The reaction B-N + HF → B-F + H-N of one molecule with one B-N bond in amorphous sp²-bonded BN (at one 1.46 Å bond picked for a low transition state, with the attacked B bonded to 3 N, and the leaving N to 3 B at angles of 95° and 139° to the bond) was studied in PBE0-D3(BJ) on r²SCAN+rVV10 geometries (remark: the glass is a bond-switching model; the highest of 2 saddles), where its computed Γ-point band gap of the cell at the transition state equals 4.31 eV. The removal of one surface atom as H2O(g) on rearranged form of amorphous Al2O3 with OH, after adsorbing 5.4 HCl per nm² (1.11 nm² cell) was studied in r²SCAN+rVV10 (remark: not checked against measurements; a rebuilt layer, which a real surface needn't reach; an upper bound; one patch of a glass that a learned potential made), where its removal energy at the easiest site found, with any ligands taken from the surface equals 1.05 eV. Within RPBE//r²SCAN+rVV10, the etch step *RuOCl2 + *Cl → RuOCl3(g) (the Ru is an adatom, and takes Cl from the terrace) on (0001) surface of ruthenium carrying 1.0 Cl per nm² on the terrace (A = 1.01 nm² per surface cell) (remark: not checked against measurements) is found to have an energy of reaction forming the adsorbed product, lowest-energy structure found of 0.42 eV. an antiparallel bilayer of SnS2 in AbC AcB stacking (under a vertical pressure of 4 GPa, sites lettered from the bottom, anions in capitals) was studied in r²SCAN+rVV10 (remark: not checked against measurements), where its vertical distance between the nearest atomic planes of adjacent layers equals 2.627 angstrom, its change in electrostatic potential from the bottom vacuum to the top vacuum equals 41.4 mV, its interlayer shear mode of rigid layers equals 32.7 cm^-1, its rigid-layer breathing mode frequency equals 55.4 cm^-1, its ⟨φ⟩_top − ⟨φ⟩_bottom (layer averages of the electrostatic potential at the atoms) equals 40.8 mV and its 2D electron density lost by the bottom layer to the top layer equals -1.45 ×10¹² cm⁻². dissociation of adsorbed AlFI$_{3}$ into adsorbed AlI$_{3}$ and an adsorbed F atom on Al-terminated γ-TiAl(110) was studied in rev-vdW-DF2 (remark: this method missed its lab check; the path may rise further; only an estimate, as no saddle converged; a reactant or product has no intact minimum; further bonds break past the saddle), where its forward activation barrier from the adsorbed reactant equals 0.84 eV. A substitutional Sr impurity at the Ga site (Sr$_{Ga}$) in monoclinic gallium oxide (4i lattice site, nearest-neighbour shell of 6 O atoms, mean separation 2.00 Å) was studied in HSE06 (remark: a lower state may be missing; not checked against measurements), where its photoluminescence linewidth at room temperature for recombination of a conduction-band electron with the defect in charge state 0 equals 0.73 eV. Fe on Hf's site in monoclinic HfO2 [P21/c] (net spin 5 μB at charge +1 and 4 μB at charge 0) was studied in HISS (remark: the spin is unsure; a lower electronic state was found; the host also self-traps holes; such values missed their lab check), where its vertical photoionisation energy for hole release from charge state +1 equals 2.66 eV. Within transition-state theory on rev-vdW-DF2//r²SCAN+rVV10, the reaction Hf(OtBu)4 → Hf(OtBu)3* + OtBu* (with further changes of bonds; Hf(OtBu)4 = tetrakis(tert-butoxo)hafnium) on Cu2O(100) with 5.6 bridging OH per nm² (a model of copper's native oxide) (1.43 nm² cell, gas at 10 Pa) (remark: this method missed its lab check on sticking probabilities; crowded by its periodic images; includes a rearrangement of the surface; with estimated vibrations) is found to have a log10 of the first-order rate constant for reaction of the adsorbed species, in s⁻¹, at 250 °C of 7.2.